{"formula": "SrCuO2", "case": "(100) thin film, thickness of about 9 Å, with substitution of the outermost Cu by Zn", "xc": "r2SCAN", "remark": "doubtful", "degree of spin polarisation around EF [%]": -38.65}
{"formula": "A15 Cr3Rh", "sg": "Pm-3n", "case": "V substituting for Cr, 1 in 24", "xc": "PBEsol", "lattice constant a [Å]": 4.580, "average nearest-neighbor distance at the 14-coordinate dopant site [Å]": 2.675, "relative change in volume per atom [%]": 0.441}
{"formula": "B24AuSi7", "sg": "P1, no. 1", "case": "dopants far apart", "xc": "LDA", "computed widest DOS gap near the Fermi level EF [eV]": 0.254, "computed gap between the highest occupied and lowest unoccupied levels [eV]": 0.000}
{"formula": "Mg4La2PtCu", "sg": "Amm2, no. 38", "case": "(010)-oriented surface, slab thickness = 6.5 Å", "xc": "HSE06", "E_vac − EF [eV]": 3.16}
{"formula": "CaMgNi2In4", "sg": "Amm2, no. 38", "case": "(010)-oriented surface, slab thickness = 6.3 Å", "xc": "r2SCAN", "average nearest-neighbor distance [Å]": 2.639, "z_max − z_min of the slab's atomic positions [Å]": 4.443, "minimum atomic pair distance r_min [Å]": 2.555}
{"formula": "ordered Sc0.5Al0.5N", "sg": "P3m1, no. 156", "case": "(11-20)-oriented surface, slab thickness = 8.3 Å", "xc": "r2SCAN", "specific surface energy [J/m2]": 1.59}
{"formula": "Sc2VIr5B2", "sg": "P4/mbm, no. 127", "case": "point defect Al(B), sublattice concentration 1/8", "xc": "PBEsol", "remark": "doubtful", "energy of substitution [eV]": 0.75}
{"formula": "lanthanum disilicate", "sg": "C2/m, no. 12", "case": "point defect F(O) (site 1 of 3), sublattice concentration 1/21", "xc": "r2SCAN", "net spin magnetic moment per cell [μ_B]": 1, "largest atomic spin magnetic moment [μ_B]": 0.126}
{"formula": "ordered SnSe1.5Te0.5", "sg": "Pm, no. 6", "xc": "r2SCAN+D3(BJ)", "computed gap between the highest occupied and lowest unoccupied levels [eV]": 0.132}
{"formula": "MgZr3Rh4", "sg": "R-3m, no. 166", "case": "(11-20)-oriented surface, slab thickness = 6.8 Å", "xc": "HSE03", "remark": "doubtful: it includes the strain energy of another functional's geometry", "specific surface energy [J/m2]": 1.58}
{"formula": "CsKIn2Pb2", "sg": "P4mm, no. 99", "case": "point defect Ca(K), sublattice concentration 1/4", "xc": "HSE06", "remark": "doubtful", "near-Fermi-level density of states (DOS, window half-width ≈ 0.4 eV) [states/eV per atom]": 0.192}
{"formula": "gallium niobate", "sg": "Pnc2, no. 30", "case": "(110)-oriented surface, slab thickness = 8.5 Å", "xc": "LDA", "remark": "doubtful: it includes the strain energy of another functional's geometry", "specific surface energy [J/m2]": 1.59}
{"formula": "CrNi5", "sg": "P4/mmm, no. 123", "xc": "PBEsol", "remark": "doubtful", "net magnetization [Bohr magnetons per atom]": 0.34}
{"formula": "L12 FePd3", "sg": "Pm-3m", "case": "Be substituting for Pd, 1 in 24", "xc": "MACE-MPA-0 (machine-learned potential)", "energy of substitution [eV]": -0.27}
{"formula": "CaOBr", "sg": "C2/m, no. 12", "case": "ultrathin sheet, 2 monolayers", "xc": "r2SCAN", "computed smallest valence-to-conduction band gap at the same k-point [eV]": 3.710}
{"formula": "Mg2InSbN4", "sg": "Pmn21", "case": "Bi substituting for Mg, 1 in 8", "xc": "PBEsol+D3", "computed widest DOS gap near the Fermi level EF [eV]": 0.574, "computed gap between the highest occupied and lowest unoccupied levels [eV]": 0.000}
{"formula": "ScSe5", "sg": "Cmcm", "xc": "LDA", "average volume per atom [Å³ per atom]": 24.3}
{"formula": "SrPd2ZnGa", "sg": "I-4m2, no. 119", "case": "neutral point defect V(Pd), supercell size: 25 atoms, reference: pure elements", "xc": "optB88-vdW", "remark": "doubtful: it includes the strain energy of another functional's geometry", "formation energy E_f [eV]": 1.38}
{"formula": "TaWMo3S10", "sg": "Cm, no. 8", "xc": "HSE06+D3(BJ)", "remark": "doubtful: it includes the strain energy of another functional's geometry", "formation enthalpy [eV per atom]": -1.09}
{"formula": "SrPd2In", "sg": "P6_3/mmc, no. 194", "case": "neutral point defect Ar(i), supercell size: 32 atoms, reference: pure elements", "xc": "r2SCAN+SOC", "remark": "doubtful: it includes the strain energy of another functional's geometry", "formation energy E_f [eV]": 2.34}
{"formula": "Be2Zn3SSe4", "sg": "I-4m2, no. 119", "xc": "PBEsol", "effective mass of electrons [mₑ]": 0.18}
{"formula": "HfZrAg", "sg": "P4/mmm, no. 123", "case": "(110)-oriented surface, slab thickness = 6.8 Å", "xc": "r2SCAN+SOC", "near-Fermi-level density of states (DOS, window half-width ≈ 0.2 eV) [states/eV per atom]": 1.392}
{"formula": "W2Se3Te", "sg": "P2/m", "case": "sheet, 1 layer", "xc": "TASK", "effective mass of electrons [mₑ]": 0.34}
{"formula": "Pt3Ni", "sg": "R-3m, no. 166", "case": "(11-20)-oriented surface, slab thickness = 5.4 Å", "xc": "HSE06", "E_vac − EF [eV]": 5.13}
{"formula": "Ir3Co", "case": "(100) film, about 8 Å thick, with Ni for the outermost Co", "xc": "r2SCAN", "remark": "doubtful", "E_vac − EF [eV]": 5.32}
{"formula": "Sc2PN", "sg": "P4/mmm, no. 123", "xc": "PET-OMat-S (machine-learned potential)", "modulus of rigidity (Hill average) [GPa]": 77.23, "E_Hill [GPa]": 192.9, "ΔH_mix relative to ScN (Fm-3m) and ScP (Fm-3m) [meV per atom]": 396.1, "Poisson's ratio (Hill)": 0.249, "isotropic aggregate VP [km/s]": 7.984, "transverse wave speed cT in a polycrystalline solid [km/s]": 4.614}
{"formula": "TiSnS2Se2", "sg": "P3m1, no. 156", "xc": "rVV10", "computed gap between the highest occupied and lowest unoccupied levels [eV]": 0.124}
{"formula": "Pd2AuIn", "sg": "P4/mmm, no. 123", "case": "point defect Ni(Au), sublattice concentration 1/8", "xc": "HSE06", "near-Fermi-level density of states (DOS, window half-width ≈ 0.4 eV) [states/eV per atom]": 0.208}
{"formula": "Ir5ZnAl4", "sg": "P4/mmm", "case": "(101) surface, 11.7 Å film", "xc": "HSE06", "remark": "doubtful: it includes the strain energy of another functional's geometry", "specific surface energy [J/m2]": 3.03}
{"formula": "V12Zn3HgN2", "sg": "I4mm, no. 107", "xc": "PBEsol", "near-Fermi-level density of states (DOS, window half-width ≈ 0.4 eV) [states/eV per atom]": 0.821, "ΔH_mix relative to V6Zn2N (P4/mmm) and V6Hg2N (P4/mmm) [meV per atom]": -5.577}
{"formula": "VCoNi2Si5", "sg": "Imm2, no. 44", "case": "(100)-oriented surface, slab thickness = 7.6 Å", "xc": "vdW-DF3-opt1", "E_vac − EF [eV]": 4.87}
{"formula": "CaIrAlGa5", "sg": "P4mm, no. 99", "xc": "r2SCAN", "crystallographic density Dx [g/cm3]": 6.681, "average nearest-neighbor distance [Å]": 2.605, "lattice constant a [Å]": 4.247, "unit cell dimension c [Å]": 8.378, "mean nearest-neighbour (NN) distance of gallium for a coordination number of 5 [Å]": 2.625, "mean nearest-neighbour (NN) distance of aluminum for a coordination number of 5 [Å]": 2.600}